First-principles data

- α-quartz silicon dioxide, missing Si atom, spin magnetic moments of 1 and 0 μB in charge states -3 and -4, respectively, metastable in charge state -4: HISS (remark: an unsure charge correction; one vibration describes it poorly; from an extrapolated curve; such values missed their lab check) Huang Rhys factor (charge -3, from the geometry of charge -4) 120
- diamond cubic Si in Fd-3m, S on Si's site next to interstitial Cl, net spin 0 μB at charge +1 and 1 μB at charge 0: HISS (remark: it has rearranged away from the named sites; one vibration describes it poorly; such values missed their lab check) Huang Rhys factor (charge +1, from the geometry of charge 0) 20, effective phonon energy (charge +1, along the +1/0 configuration coordinate) 24 meV, effective phonon energy (charge 0, along the +1/0 configuration coordinate) 13 meV, emission width at 0 K (hole capture at charge 0) 0.05 eV
- diamond-cubic germanium, Ge self-interstitial, total magnetic moment 0 μB for q = +2 and 1 μB for q = +1: DD-r2SCAN (remark: one charge is never the lowest (negative U); one vibration describes it poorly; such values missed their lab check) Huang Rhys factor (charge +2, from the geometry of charge +1) 59, effective phonon energy (charge +2, along the +2/+1 configuration coordinate) 17 meV, effective phonon energy (charge +1, along the +2/+1 configuration coordinate) 10 meV
- monoclinic hafnia in P21/c, no. 14, S substituting for O, O site type: 3 × Hf at mean 2.08 Å, spin polarization 0 μB at q = +8 and 1 μB at q = +7: HSE06 (remark: it has rearranged away from the named sites; the same atoms are lower as another defect; one charge is never the lowest (negative U); an unsure charge correction; one vibration describes it poorly; such values missed their lab check) Huang Rhys factor (charge +8, from the geometry of charge +7) 86, effective phonon energy (charge +8, along the +8/+7 configuration coordinate) 33 meV, Huang Rhys factor (charge +7, from the geometry of charge +8) 82, effective phonon energy (charge +7, along the +8/+7 configuration coordinate) 31 meV
- beta-silicon nitride, C substituting for Si paired with an interstitial H atom, total magnetic moment 0 μB for q = +1 and 1 μB for q = 0: DD-r2SCAN (remark: one charge is never the lowest (negative U); one vibration describes it poorly; such values missed their lab check) Huang Rhys factor (charge +1, from the geometry of charge 0) 11, effective phonon energy (charge +1, along the +1/0 configuration coordinate) 120 meV, Huang Rhys factor (charge 0, from the geometry of charge +1) 8.8, effective phonon energy (charge 0, along the +1/0 configuration coordinate) 121 meV, emission width at 0 K (electron capture at charge +1) 0.53 eV, emission width at 0 K (hole capture at charge 0) 0.65 eV
- baddeleyite (zirconium dioxide), Ru substituting for Zr, total magnetic moment 0 μB for q = -2 and 1 μB for q = -3: r2SCAN (remark: a lower electronic state was found; one charge is never the lowest (negative U); one vibration describes it poorly; one charge would lose its carrier to a band; from an extrapolated curve; such values missed their lab check) Huang Rhys factor (charge -3, from the geometry of charge -2) 77
- 2H-aluminum nitride, N-on-Al antisite defect, total magnetic moment 1 μB for q = -1 and 2 μB for q = -2: DD-r2SCAN (remark: one vibration describes it poorly; from an extrapolated curve; such values missed their lab check) Huang Rhys factor (charge -2, from the geometry of charge -1) 110
- InGaZnO4 in P2/m, P on O's site, with its cations ordered, on the O site with 2 Ga + 2 Zn neighbours at a mean 2.03 Å, net spin 0 μB at charge +1 and 1 μB at charge 0, in a metastable form at charge +1: DD-r2SCAN (remark: one charge is never the lowest (negative U); one vibration describes it poorly; from an extrapolated curve; such values missed their lab check) Huang Rhys factor (charge 0, from the geometry of charge +1) 120
- α-aluminum oxide in R-3c, no. 167, Ir substituting for Al, total magnetic moment 2 μB for q = -2 and 1 μB for q = -3: r2SCAN (remark: one charge is never the lowest (negative U); the spin is unsure; one vibration describes it poorly; from an extrapolated curve; such values missed their lab check) Huang Rhys factor (charge -3, from the geometry of charge -2) 92
- zinc blende gallium(III) arsenide in F-43m, no. 216, Si substituting for Ga paired with a missing As atom, spin magnetic moments of 0 and 1 μB in charge states +2 and +1, respectively, metastable in charge state +2: HSE06 (remark: one charge is never the lowest (negative U); the pair isn't bound at some charges; one vibration describes it poorly; such values missed their lab check) Huang Rhys factor (charge +2, from the geometry of charge +1) 86, effective phonon energy (charge +2, along the +2/+1 configuration coordinate) 11 meV, Huang Rhys factor (charge +1, from the geometry of charge +2) 32, effective phonon energy (charge +1, along the +2/+1 configuration coordinate) 11 meV, emission width at 0 K (electron capture at charge +2) 0.09 eV
- MgO in Fm-3m, P on O's site, net spin 0 μB at charge +5 and 1 μB at charge +4: r2SCAN (remark: it has rearranged away from the named sites; one charge is never the lowest (negative U); an unsure charge correction; one vibration describes it poorly; such values missed their lab check) Huang Rhys factor (charge +5, from the geometry of charge +4) 45, effective phonon energy (charge +5, along the +5/+4 configuration coordinate) 60 meV, Huang Rhys factor (charge +4, from the geometry of charge +5) 66, effective phonon energy (charge +4, along the +5/+4 configuration coordinate) 28 meV
- beta-gallium(III) oxide, Te substituting for O, O site surrounded by 4 Ga atoms averaging 2.01 Å away, m_tot(q = +6) = 0 μB, m_tot(q = +5) = 1 μB, q = +5 not in its ground-state configuration: HISS (remark: it has rearranged away from the named sites; the same atoms are lower as another defect; one charge is never the lowest (negative U); an unsure charge correction; one vibration describes it poorly; from an extrapolated curve; such values missed their lab check) Huang Rhys factor (charge +5, from the geometry of charge +6) 51
- wurtzite gallium(III) nitride in P63mc, no. 186, interstitial F atom, total magnetic moment 0 μB for q = +1 and 1 μB for q = 0: DD-r2SCAN (remark: one charge is never the lowest (negative U); one vibration describes it poorly; from an extrapolated curve; such values missed their lab check) Huang Rhys factor (charge +1, from the geometry of charge 0) 45, Huang Rhys factor (charge 0, from the geometry of charge +1) 110
- 4H-silicon carbide in P63mc, no. 186, P substituting for Si paired with an interstitial H atom, h configuration on the Si sublattice, M(q = +2) = 0 μ_B, M(q = +1) = 1 μ_B, with the q = +2 state metastable: r2SCAN (remark: one charge is never the lowest (negative U); the pair isn't bound at some charges; one vibration describes it poorly; such values missed their lab check) Huang Rhys factor (charge +2, from the geometry of charge +1) 10, effective phonon energy (charge +2, along the +2/+1 configuration coordinate) 118 meV, effective phonon energy (charge +1, along the +2/+1 configuration coordinate) 111 meV
- wurtzite zinc(II) oxide in P63mc, no. 186, missing O atom paired with an interstitial H atom, spin magnetic moments of 0 and 1 μB in charge states +3 and +2, respectively, metastable in charge state +3: DD-r2SCAN (remark: one charge is never the lowest (negative U); the pair isn't bound at some charges; one vibration describes it poorly; such values missed their lab check) Huang Rhys factor (charge +3, from the geometry of charge +2) 83, effective phonon energy (charge +3, along the +3/+2 configuration coordinate) 13 meV, effective phonon energy (charge +2, along the +3/+2 configuration coordinate) 16 meV
- ordered Hf0.5Zr0.5O2 in Pc, no. 7, missing Zr atom, total magnetic moment 0 μB for q = 0 and 1 μB for q = -1: DD-r2SCAN (remark: the same atoms are lower as another defect; a lower electronic state was found; one vibration describes it poorly; such values missed their lab check) Huang Rhys factor (charge 0, from the geometry of charge -1) 30, effective phonon energy (charge 0, along the 0/-1 configuration coordinate) 83 meV, Huang Rhys factor (charge -1, from the geometry of charge 0) 130, effective phonon energy (charge -1, along the 0/-1 configuration coordinate) 32 meV